Mo2SiGe (Cmmm) / r²SCAN / volume 14.8 Å³ per atom
Y2CS (R-3m) / SevenNet-l3i5 (machine-learned potential) / volume 18.9 Å³ per atom